Cs2TeO2F4 (I4/mmm) by HSE06 (remark: doubtful: the cell's symmetry or starting geometry may have kept it from a lower structure) => bulk modulus 15 GPa
ordered Mg0.25Cd0.25Hg0.5S (Pmm2) by r2SCAN => bulk modulus 59 GPa